- Si40C44H60 model of a-SiC:H at 42 at% H, one Ar atom, lowest-energy site in one cell, centered 2.3 Å from the nearest atom of the pristine glass, shortest contact Ar–H 2.39 Å: r²SCAN+rVV10 (remark: not checked against measurements; the glass is a bond-switching model) solution energy (from the free gas, negative if bound) 0.06 eV, zero-point correction to the solution energy 0.02 eV
- Si27C18O45H54 model of porous organosilicate glass (SiCOH) with two methyls for every three silicon atoms, one Kr atom, lowest-energy site in one cell, centered 3.13 Å from the nearest atom of the pristine glass, shortest contact Kr–H 3.15 Å: rev-vdW-DF2 on r²SCAN+rVV10 geometries (remark: not checked against measurements; the glass is a bond-switching model) solution energy (from the free gas, negative if bound) -0.20 eV